Cu$_{4}$As (I4/m, #87), +1.2% uniaxial strain along [110] by PET-OMAD-S (machine-learned potential) => mean atomic volume 12.4 Å3/atom
ordered Bi$_{2}$Se$_{0.5}$S$_{1.5}$Te (Pm, #6) by SevenNet-l3i5+D3(BJ) (machine-learned potential) => mean atomic volume 28.7 Å3/atom
Na2InAlSe3S (P1) by PET-OMAD-S (machine-learned potential) => mean atomic volume 26.8 Å3/atom
ordered LiVSe$_{0.5}$S$_{2.5}$ (P1, #1) by MACE-MPA-0 (machine-learned potential) => mean atomic volume 23.9 Å3/atom
tin disulfide (SnS$_{2}$) (P2$_{1}$, #4) by DFT (r2SCAN) => mean atomic volume 30.0 Å3/atom
211 MAX phase Ta$_{2}$AlC by PET-MAD-S 1.6 (machine-learned potential) => mean atomic volume 14.3 Å3/atom
HfZrPtSe$_{6}$ (P3m1, #156) by r2SCAN+D3(BJ) => mean atomic volume 24.0 Å3/atom
La5YAl2C2 (I4/mmm) by DFT (r2SCAN) => mean atomic volume 27.6 Å3/atom
NaK3S2 (P-4m2) by GAM => mean atomic volume 32.4 Å3/atom
GaAl$_{2}$PAs$_{2}$ (P3m1, #156) by PET-OMAD-S (machine-learned potential) => mean atomic volume 22.0 Å3/atom
SrCa$_{2}$Zn$_{2}$ (Cmmm, #65) by PBEsol+U => mean atomic volume 30.5 Å3/atom
NbSi$_{4}$C$_{2}$Ge$_{3}$ (Imm2, #44) by hybrid DFT (HSE06) => mean atomic volume 16.4 Å3/atom